With GGA-PBE, we obtain for TaVTe5Se3 (space group P1) an E_f of -0.3 eV atom⁻¹.
With PET-OMat-S (machine-learned potential), we obtain for In₂Ga₃AlP₆ (space group Pm, monoclinic) an E_f of -0.4 eV atom⁻¹.
With HSE06 hybrid DFT, we obtain for a β-CuCl(11-20) slab (3.7 Å thick layer) a calculated lowest direct band-gap energy E_dir of 3.324 eV. Experiment gives bulk CuCl (F-43m) a band gap of 3.4 eV.
Calculations on ordered PbCdSnTe₀.₅Se₂.₅ (space group Cm, monoclinic) with PET-OMat-S (machine-learned potential) yield a vt (polycrystal) of 1.560 km/s and an elastic-constant Debye temperature TD of 170.5 K.
With MACE-MPA-0 (machine-learned potential), we obtain for Si substituting for N (site 1 of 3) in B2NP (space group Cm) (1 in 8) a substitution energy E_sub of 1.7 eV.
With MACE-MPA-0 (machine-learned potential), we obtain for a ZnIn₂(101) slab (space group I4/mcm, tetragonal) (4.2 Å thick layer) a surface energy per unit area of 0.5 J m⁻².
With GGA-PBEsol, we obtain for CdTaVO₆ (space group Cm, monoclinic) a mean high-frequency relative permittivity of 5.423 and a direction-averaged n(0) of 2.329.
Calculations on a KIn₂Ga₂(100) slab (space group I4/mmm, tetragonal) (4.6 Å thick layer) with r2SCAN meta-GGA yield a vacuum work function of 3.3 eV.
Calculations on the (001) surface of NaHg (space group Cmcm) (5.4 Å film) with GGA-PBE yield a vacuum work function of 2.8 eV.
Calculations on a substitutional As impurity at the Se site (As_Se) (site 1 of 3) in ordered In₀.₅Ga₀.₅Se₀.₇₅Te₀.₂₅ (space group R3m, rhombohedral) (site fraction 1/12) with r²SCAN+D3(BJ) yield a lattice parameter a of 3.949 Å, a lattice parameter c of 49.75 Å, an average distance from the dopant site to its 3 nearest neighbors of 2.445 Å and a relative change in volume per atom of -1.204 %.
Calculations on ordered Si₀.₂₅Ge₀.₇₅ (space group P-4m2, tetragonal) with GGA-PBE yield an elastic-constant Debye temperature TD of 393.6 K.
With rev-vdW-DF2, we obtain for Ti₂CTe₂ (space group Fmmm, orthorhombic) a density of states within about 0.4 eV of the Fermi energy of 0.638 states/eV per atom.
With GGA-PBE, we obtain for a substitutional Mn impurity at the Mo site (Mn_Mo) (site 2 of 2) in TiMo₃N₄ (space group P-6m2, hexagonal) (site fraction 1/12) (remark: doubtful: it includes the strain energy of another functional's geometry) a substitution energy E_sub of 0.7 eV.
Calculations on a substitutional Se impurity at the As site (Se_As) in In₃NAsSb (space group P3m1, trigonal) (site fraction 1/4) with DFT-LDA (remark: doubtful: it includes the strain energy of another functional's geometry) yield a substitution energy E_sub of -0.4 eV.
Calculations on ordered Hf₀.₅Ti₀.₅Si₀.₅Ge₀.₅ (space group Pm, monoclinic) with GGA-PBEsol yield a volume of 16 Å³/atom.
With GGA-PBE, we obtain for the (11-20) surface of HfNbW2C3 (space group R3m) (4.7 Å film) a mean nearest-neighbor separation of 2.081 Å, a slab thickness between the outermost nuclei of 3.205 Å and a shortest interatomic distance of 1.999 Å.
With GGA-PBE, we obtain for Se (space group C2, monoclinic) a lattice parameter c of 5.056 Å, a D_calc of 4.534 g/cm³, a mean nearest-neighbor separation of 2.407 Å and a mean interatomic distance between selenium and its 2 nearest neighbouring atoms of 2.407 Å. When Se (phase not stated) is measured, the density is 4.79 g/cm³ (one of several solid forms).
Calculations on Al₂Cl₃F₃ (space group Fmmm, orthorhombic) with r2SCAN meta-GGA (remark: doubtful) yield a hole effective mass (harmonic mean over directions) of 0.952 m0.
Calculations on a (0001)-oriented film of Ga₁₃C₂ (approximately 12 Å thick) with GGA-PBEsol yield a vacuum work function of 3.8 eV.
Calculations on an α-cristobalite SiO₂(001) slab (5.3 Å thick layer) with HSE06 hybrid DFT yield a calculated bandgap energy of 5.0 eV. Experimentally, bulk SiO2 (hexagonal, P3121) has a band gap of 8.9 eV (direct).
Calculations on a 2D sheet of WMo₂Re₂S₁₀ (space group Cm, monoclinic) (number of layers: 1) with PBE+D3(BJ) yield an EA of 4.4 eV.
Calculations on ordered Hf₀.₇₅Zr₀.₂₅SSe (space group P3m1, trigonal) with PET-OMat-S (machine-learned potential) (remark: doubtful: it includes the strain energy of another functional's geometry) yield an E_f of -1.4 eV atom⁻¹.
With GGA-PBEsol, we obtain for La₂AlPt₃ (space group R-3m, rhombohedral) a calculated bandgap energy of 0.0 eV.
With mBJ, we obtain for a neutral O-site vacancy (V_O) (site 3 of 4) in ordered ZrGe₀.₅Si₀.₅O₄ (space group Cmm2, orthorhombic) (24-atom supercell) a calculated maximum gap around the Fermi energy of 3.552 eV and a calculated E_gap (HOMO-LUMO) of 3.552 eV.